First-principles data

vacuum-separated HfO2 (101) slab containing 6 cation planes and constructed from the tetragonal structure (space group P42/nmc), bare slab with 2 Nd replacing Hf in the second cation layer and 1 oxygen vacancy per 45 Å² in-plane cell, indices in the 3.6 × 3.6 × 5.2 Å basis / r2SCAN on r2SCAN+rVV10 geometries (remark: the same calculation in r2SCAN+rVV10 missed its lab check; the doped film is only metastable; includes the doped film's leaving its phase with the dopants in the middle) / segregation energy from the film's middle (negative if favorable) 0.143 eV per Nd